DFT-r2SCAN run on BaCa2Sb2 [Pnma] finished: net magnetization = 0.0 μB per atom